Simulation summary

Formula & Space group & System & Functional & Average volume per atom [Å³/atom] \\
\hline
Sr₂Pb₄Sb₃As & Cm & - & DFT-r2SCAN & 34 \\
Ca₂SnGeSe₄ & P2/m & -0.75% biaxial strain parallel to (001) & DFT-r2SCAN & 26 \\
Sc₂Ni₂Pb & Immm & - & DFT-HSE06 & 18 \\
RuGe2 & C2/m & - & BLYP & 17 \\